crystal & system & method & remark & ionisation energy (from the bulk band edge, mean of both faces) [eV] \\
\hline
freestanding Hf$_{0.5}$Zr$_{0.5}$O$_2$ membrane with (100) faces and 8 cation layers, derived from the tetragonal P42/nmc polymorph & orientation given in the axes of a 3.6 × 3.6 × 5.2 Å cell, Hf planes alternating with Zr planes, 1 H$_2$O per surface, in-plane cell area 37 Å² & one-shot HSE06 on r2SCAN+rVV10 orbitals and geometries & this method missed its lab check; it may have no barrier to the lower form; sensitive to the arrangement of H; only metastable; the k-mesh can miss a band edge & 7.49 \\